According to LAK on r²SCAN geometries, an O atom (bonded to 1 In and 2 Ga; 2.73 Å from the defect) at an O vacancy holding one H (charge -1; as H on metal; the missing O was bonded to 3 Ga; nearest metals Ga at 1.8 Å, Ga at 1.8 Å, Ga at 2.0 Å, Ga at 3.3 Å and Ga at 3.6 Å) in amorphous In-Ga mixed oxide with a molar In-to-Ga ratio of 1:5 (remark: such values missed their lab check; a learned potential made the glass; metals trap two of the electrons, and in HSE06 such forms are almost never as stable as charge +1) has a ¹⁷O C_Q of 4.47 MHz.
According to HSE06, N on P's site next to O on P's site in zinc-blende GaP [F-43m] (charge 0, spin 1/2, about Cs symmetry, nucleus: P with 4 Ga at 2.36 Å, 6.02 Å from the atom with the most spin, mean of 2 alike) (remark: the isotropic part lacks core polarization) has an isotropic ³¹P hyperfine coupling constant of 38.2 MHz and a ³¹P anisotropic hyperfine coupling constant b (A∥ = a + 2b) of 4.85 MHz.
According to PBEsol on HSE06 geometries, yttrium substituting for aluminum paired with the nitrogen vacancy in wurtzite aluminum nitride [P6_3mc] (charge q = -1, electron spin 1, symmetry ≈ Cs) (remark: the ground state is unsure) has a net spin magnetization summed over all Al sites of 1.02 electrons, a net spin magnetization summed over all N sites of 0.51 electrons and a net spin magnetization summed over all Y sites of 0.47 electrons.
At the HSE06 on r²SCAN geometries level, an O atom (bonded to 5 Zn; to 4 Zn without the defect; 3.37 Å from the defect) at interstitial H (charge -1; as a hydroxyl; nearest metals Zn at 2.0 Å, Zn at 2.3 Å, Zn at 2.5 Å, Zn at 2.5 Å and Zn at 2.8 Å) in amorphous In-Zn mixed oxide with a molar In-to-Zn ratio of 1:5 (remark: such values missed their lab check; a learned potential made the glass; it may ionize in a larger cell; metals trap two of the electrons, and in HSE06 such forms are almost never as stable as charge +1) shows a ¹⁷O C_Q of -2.14 MHz.
According to PBEsol on HSE06 geometries, vanadium (V, which isn't a vacancy) on Si's site in Si2N2O [Cmc21] (charge 0, spin 1/2, about C1 symmetry, nucleus: V with 1 O at 1.75 Å and 3 N at 1.84 to 1.85 Å, part of the defect and with the most spin) has a net spin within the atom's Voronoi cell of 0.906 electrons.
According to DD-PBE0 on HSE06 geometries, gold at a substitutional site paired with vanadium at an interstitial site in diamond cubic silicon [Fd-3m] (charge +1, spin 1/2, about C2v symmetry, nucleus: Si with 4 Si at 2.36 to 2.37 Å, 4.73 Å from the atom with the most spin, mean of 2 alike) (remark: the ground state is unsure; may be spin-contaminated) has a net spin within the atom's Voronoi cell of -0.036 electrons.
According to HSE06 on r²SCAN geometries, an O atom (neighbours In at 2.10 Å (which has 5 O), Zn at 2.10 Å (4 O), In at 2.11 Å (6 O), In at 2.40 Å (6 O); 3.01 Å from the defect) at an O vacancy holding one H (charge +1; as H on metal; the missing O was bonded to 4 In; nearest metals In at 2.0 Å, In at 2.4 Å, In at 2.5 Å, In at 2.7 Å and Zn at 3.1 Å) in amorphous In-Zn mixed oxide with a molar In-to-Zn ratio of 5:1 (remark: such values missed their lab check; a learned potential made the glass) has a ¹⁷O C_Q of 5.03 MHz and an EFG tensor asymmetry of 0.13.
According to r2SCAN, the Co-Cl complex formed by replacing two Cu atoms with one Co and one Cl in copper [Fm-3m] (3.60 Å pair in a 108-site cell, parent sites 3.57 Å apart, 4 host atoms common to both first shells) (remark: this method missed its lab check on indium's pairs in Cu and Ag; a lower filling of the d orbitals may be missing) has a binding energy E_b (positive values indicate an attractive interaction) of -0.070 eV.
According to HSE06, Au on Zr's site in monoclinic ZrO2 [P21/c] (charge -2, spin 1/2, about C1 symmetry, nucleus: O with 3 Zr at 2.15 to 2.22 Å and 1 Au at 2.22 Å, 2.22 Å from the atom with the most spin) has a spin-up minus spin-down p occupation in the atom's PAW sphere of 0.105 electrons.
According to r²SCAN-D4//ωB97X-D3(BJ), the gas-phase dissociation MgCp2(NH3) → MgCp(NH3) + Cp (remark: not checked against measurements) has a dissociation energy at 0 K of 3.23 eV.
According to HISS, an O vacancy with added 2 H near the interface of SiO2 on the polar faces of 4H-SiC (3.1 Å into the a-SiO2 from interface 1, (0001) Si face of 4H-SiC in contact with SiO2) (remark: one site in one model; one charge is only metastable; the passivant doesn't stay bonded at the defect; the same calculation in HSE06 missed its lab check) has a +4/+2 CTL referenced to the 4H-SiC VBM of -1.02 eV and a +3/+2 CTL referenced to the 4H-SiC VBM of -2.52 eV.
At the r²SCAN+rVV10 level, a top Ga atom (originally bonded to 5 F) carrying 3 HCOO (the surface has 3 F fewer) on amorphous-phase GaF3 (in-plane supercell area: 1.39 nm2) (remark: one site of one small amorphous model) shows a Bader net atomic charge (NAC) of Ga of 2.12 e, an overall QTAIM (Bader) charge of the ligands of -1.92 e, an outward movement of the Ga atom of 1.47 Å, a shortest bond length between the Ga atom and the surface of 1.92 Å and a remaining surface coordination of the Ga atom, ligands excluded of 1.